DFT results

At the MACE-MPA-0 (machine-learned potential) level, CuSe in P63mc (remark: doubtful: it includes the strain energy of another functional's geometry) shows a total energy with respect to the P63/mmc structure of 14.08 meV per atom.
According to PET-OMat-S (machine-learned potential), rhombohedral graphite (C) in R-3m (initial space group C2/m) (remark: doubtful: it includes the strain energy of another functional's geometry) has a total energy with respect to the P63/mmc structure of -0.46 meV per atom.
At the PET-OMAD-S (machine-learned potential) level, BN in F-43m (remark: doubtful: it includes the strain energy of another functional's geometry) shows a total energy with respect to the P63/mmc structure of -38.28 meV per atom.
At the WC level, HfN in P63mc (remark: doubtful: it includes the strain energy of another functional's geometry) shows a total energy with respect to the P63/mmc structure of 471.0 meV per atom.
According to PBE+D3(BJ), InS in C2/m has a total energy with respect to the P63/mmc structure of -11.44 meV per atom.